DFT results

aminated monoclinic HfO2(001), with 3.8 bridging NH2 and 3.8 bridging OH per nm², surface Hf atom (bonded to 5 O and N, and to F of the adsorbate; 1.1 Å below the adsorbate-free surface's top heavy atom; one of 2 alike) beside reacted hexafluorobutadiene (split into C4F5 (on O) and F (on Hf)), coverage 0.95 per nm² by PBEsol ΔSCF on r2SCAN+rVV10 geometries (remark: its lab check passed, but had no case like this; the surface is metastable, as it has a lower form; other products may be lower; less sure for a transition metal in a compound) → binding energy offset of the hafnium 4f7/2 photoemission peak from the substrate's own peak -0.18 eV